{"formula": "substitutional iron (Fe_Ga) with additional hydrogen near the a-SiO2/a-InGaZnO4 heterointerface", "case": "in the amorphous InGaZnO4, 2.6 Å away from interface 1", "xc": "r²SCAN", "remark": "one site in one model; this method missed its lab check", "O-H bond length (charge state +1) [Å]": 1.009, "harmonic O-H stretch wavenumber (charge state +1) [cm-1]": 2859, "harmonic O-D stretch wavenumber (charge state +1) [cm-1]": 2081, "anharmonic O-D stretch wavenumber (charge state +1) [cm-1]": 1814}